Computed values

Formula, System, Theory, Remark, Defect charge stable across the Si bandgap [e]
interstitial O near the interface of nitrided SiO2 on Si(110), "0.4 Å into the amorphous SiO2 from interface 2, bonded to 2 Si at charge 0", DFT-HSE06, one site in one model; shallow levels aren't counted; the defect moves or rebonds away from this site, 0.00